Q: What does DFT-PBEsol give for Si6S5 (space group C2/m)?
A: The density of states within about 0.4 eV of the Fermi energy is 0.313 states/eV per atom.

Q: What does LAK give for MgLaPt2Al2 (space group P-3m1)?
A: The calculated E_gap is 0.00 eV.

Q: What does LAK give for Tl2VSCl5 (space group I4mm) (remark: doubtful: it includes the strain energy of another functional's geometry)?
A: The ΔH_f is -1.30 eV per atom.

Q: What does M06-2X give for Pb3GeO8 (space group P2) (-4.5% biaxial strain in the (001) plane)?
A: The calculated E_g^dir is 4.118 eV.

Task: estimate the PET-OMat-S (machine-learned potential) result for PtMo2Si2 (space group C2/m) (remark: without LO-TO splitting).
Answer: highest-frequency Γ mode without LO–TO splitting 477 1/cm

Task: estimate the SevenNet-l3i5 (machine-learned potential) result for Ca2Si3O8 (space group C2/m) (remark: without LO-TO splitting).
Answer: highest-frequency Γ mode without LO–TO splitting 771 1/cm

Task: estimate the DFT-r2SCAN result for Ga2Al4P5As (space group P3m1).
Answer: calculated E_g^dir 2.106 eV

Q: What does TASK give for HfO2 (space group Pmn21) (strained +2.25% in shear between [100] and [010]) (remark: doubtful)?
A: The m_h* (harmonic average over directions) is 3.236 m_0.

Q: What does DFT-HSE06 give for Nb4Ru4CN3 (space group Pmm2)?
A: The density of states within about 0.4 eV of the Fermi energy is 0.350 states/eV per atom.

Q: What does PET-MAD-S 1.6 (machine-learned potential) give for Mg2Zn5S4Se3 (space group R3m)?
A: The average volume per atom is 21.8 Å³/atom.

Task: estimate the DFT-PBEsol result for Cu2CoI4 (space group Fmm2) (biaxially strained by +0.75% in the (001) plane).
Answer: magnetization M 0.00 μ_B/atom

Task: estimate the DFT-r2SCAN result for NiGe (space group P63/mmc).
Answer: ΔH_f -0.25 eV per atom